Computed values

1. Ba4SeTe3 in Cmmm, neutral Te vacancy (site 2 of 2), 32-atom cell: DFT-r2SCAN (remark: doubtful: the moment doesn't fit the electron count, so bands are partly filled on this k-mesh) net spin moment of the cell 0.771 μB, largest spin moment on one atom 0.019 μB
2. β-bismuth monoiodide in #12, neutral iodine vacancy defect ($\mathrm{Vac_{I}}$) (site 1 of 2), supercell size: 24 atoms: rev-vdW-DF2 (remark: doubtful) net spin moment of the cell 0.497 μB, largest spin moment on one atom 0.072 μB
3. Mn2Cr3GaS8 in R-3m, Cu substituting for Mn, 1 in 4: GAM (remark: doubtful: the moment doesn't fit the electron count, so bands are partly filled on this k-mesh) net spin moment of the cell 3.003 μB, largest spin moment on one atom 4.295 μB
4. cubic CsF$_{3}$Fe, neutral cesium vacancy defect ($\mathrm{Vac_{Cs}}$), supercell size: 35 atoms: HISS net spin moment of the cell 29 μB, largest spin moment on one atom 4.410 μB
5. RbK3Na2As2 in P3m1, neutral Na vacancy (site 2 of 2), 32-atom cell: DFT-r2SCAN net spin moment of the cell 1 μB, largest spin moment on one atom 0.230 μB
6. In3Ga2N5 in Cm, neutral N interstitial, 30-atom cell: DFT-PBEsol (remark: doubtful: the moment doesn't fit the electron count, so bands are partly filled on this k-mesh) net spin moment of the cell 1.121 μB, largest spin moment on one atom 0.332 μB
7. CsCu$_{3}$S$_{2}$ in #164, arsenic on the sulfur site ($\mathrm{As_{S}}$), site fraction 1/12: WC (remark: doubtful: the moment doesn't fit the electron count, so bands are partly filled on this k-mesh) net spin moment of the cell 0.555 μB, largest spin moment on one atom 0.152 μB
8. Si$_{5}$Sn$_{7}$ in #6, manganese on the silicon site ($\mathrm{Mn_{Si}}$) (site 4 of 5), site fraction 1/10: SCAN+rVV10 (remark: doubtful: the moment doesn't fit the electron count, so bands are partly filled on this k-mesh) net spin moment of the cell 3.816 μB, largest spin moment on one atom 3.957 μB
9. ordered CdS$_{0.6}$Se$_{0.4}$ in #8, phosphorus on the sulfur site ($\mathrm{P_{S}}$) (site 1 of 2), site fraction 1/9: DFT-PBEsol (remark: doubtful) net spin moment of the cell 0.166 μB, largest spin moment on one atom 0.040 μB
10. FeKO$_{6}$Ti$_{2}$ in #15, sulfur on the oxygen site ($\mathrm{S_{O}}$) (site 3 of 3), site fraction 1/24: vdW-DF2 (remark: not the ground state) net spin moment of the cell 20.01 μB, largest spin moment on one atom 3.778 μB
11. CaGe$_{2}$O$_{5}$ in #55, phosphorus on the oxygen site ($\mathrm{P_{O}}$) (site 4 of 4), site fraction 1/20: r²SCAN+rVV10 net spin moment of the cell 1 μB, largest spin moment on one atom 0.424 μB
12. Al$_{4}$AsP$_{2}$Sb in #38, neutral arsenic vacancy defect ($\mathrm{Vac_{As}}$), supercell size: 32 atoms: PBEsol+D3(BJ) (remark: doubtful: the moment doesn't fit the electron count, so bands are partly filled on this k-mesh) net spin moment of the cell 0.553 μB, largest spin moment on one atom 0.027 μB
13. MnPt$_{6}$Y in #123, iron on the platinum site ($\mathrm{Fe_{Pt}}$) (next to 8 Pt and 4 Y), site fraction 1/24: DFT-r2SCAN (remark: doubtful) net spin moment of the cell 21.82 μB
14. 6H-silicon carbide, tellurium on the silicon site ($\mathrm{Te_{Si}}$) (site 1 of 3), site fraction 1/24: DD-RSH-CAM (remark: doubtful) net spin moment of the cell 0.000 μB
15. CoRu$_{5}$ in #155, neutral ruthenium vacancy defect ($\mathrm{Vac_{Ru}}$) (next to 2 Co and 10 Ru), supercell size: 24 atoms: DFT-r2SCAN (remark: doubtful) net spin moment of the cell 6.102 μB
16. Cd$_{2}$SSe$_{4}$Zn$_{3}$ in #160, neutral cadmium vacancy defect ($\mathrm{Vac_{Cd}}$) (next to 4 Se), supercell size: 30 atoms: DFT (LDA) (remark: doubtful) net spin moment of the cell 0.398 μB, largest spin moment on one atom 0.101 μB
17. GeLa$_{2}$S$_{5}$ in #55, neutral germanium vacancy defect ($\mathrm{Vac_{Ge}}$), supercell size: 32 atoms: r²SCAN+rVV10 (remark: doubtful) net spin moment of the cell 0.103 μB, largest spin moment on one atom 0.027 μB
18. Al$_{5}$As$_{4}$GaP$_{2}$ in #156, neutral aluminum vacancy defect ($\mathrm{Vac_{Al}}$) (site 4 of 5), supercell size: 48 atoms: r²SCAN+D3(BJ)-ATM (remark: doubtful: the moment doesn't fit the electron count, so bands are partly filled on this k-mesh) net spin moment of the cell 1.222 μB, largest spin moment on one atom 0.307 μB
19. Bi$_{4}$O$_{11}$Ta$_{2}$ in #2, phosphorus on the oxygen site ($\mathrm{P_{O}}$) (site 4 of 11), site fraction 1/22: r²SCAN+D3(BJ) net spin moment of the cell 1 μB, largest spin moment on one atom 0.456 μB
20. RhTeBr, S substituting for Br in a sheet, 1 in 12: mTASK net spin moment of the cell 1 μB, largest spin moment on one atom 0.274 μB
21. AuFe$_{2}$Pd$_{6}$ in #69, neutral palladium antisite on the iron site ($\mathrm{Pd_{Fe}}$), supercell size: 27 atoms: r²SCAN+rVV10 (remark: doubtful) net spin moment of the cell 23.14 μB
22. At$_{2}$Cd in #166, neutral cadmium vacancy defect ($\mathrm{Vac_{Cd}}$) (site 1 of 2), supercell size: 24 atoms: rev-vdW-DF2 (remark: doubtful) net spin moment of the cell 0.130 μB, largest spin moment on one atom 0.014 μB
23. wolframite indium tantalate in #13, zinc on the indium site ($\mathrm{Zn_{In}}$), 25% Zn substitution: OFR2 net spin moment of the cell 1 μB, largest spin moment on one atom 0.104 μB
24. antiperovskite Ca3SnO in Pm-3m, As substituting for Sn, 1 in 8: vdW-DF-cx (remark: doubtful) net spin moment of the cell 0.239 μB, largest spin moment on one atom 0.015 μB
25. ordered Ta$_{0.5}$Nb$_{1.5}$O$_{5}$ in #1, neutral niobium vacancy defect ($\mathrm{Vac_{Nb}}$) (site 2 of 3), supercell size: 28 atoms: DFT-r2SCAN net spin moment of the cell 1 μB, largest spin moment on one atom 0.430 μB
26. LiBr in F-43m, Se substituting for Br, 1 in 27: DFT (LDA) net spin moment of the cell 1 μB, largest spin moment on one atom 0.327 μB
27. O$_{6}$PbSnSr$_{2}$ in #14, neutral tin vacancy defect ($\mathrm{Vac_{Sn}}$), supercell size: 40 atoms: N12 net spin moment of the cell 4 μB, largest spin moment on one atom 0.553 μB
28. AsS$_{3}$Sc in #62, tin on the arsenic site ($\mathrm{Sn_{As}}$), site fraction 1/8: DFT (LDA) (remark: doubtful: the moment doesn't fit the electron count, so bands are partly filled on this k-mesh) net spin moment of the cell 0.742 μB, largest spin moment on one atom 0.198 μB
29. CdS$_{5}$Se$_{3}$Zn$_{7}$ in #156, antimony on the sulfur site ($\mathrm{Sb_{S}}$) (site 2 of 5), site fraction 1/15: r²SCAN+D4 (remark: doubtful: the moment doesn't fit the electron count, so bands are partly filled on this k-mesh) net spin moment of the cell 0.750 μB, largest spin moment on one atom 0.205 μB
30. Ba2RuInO6 in Fm-3m, Cd substituting for In, 1 in 4: r²SCAN+rVV10 (remark: not the ground state) net spin moment of the cell 11 μB, largest spin moment on one atom 1.752 μB
31. barium orthosilicate in #11, boron on the silicon site ($\mathrm{B_{Si}}$), site fraction 1/8: DFT-PBEsol net spin moment of the cell 1 μB, largest spin moment on one atom 0.334 μB
32. ScNi5 in P6/mmm, Al substituting for Ni (6-fold site), 10% Al: DFT (LDA) (remark: doubtful) net spin moment of the cell 0.001 μB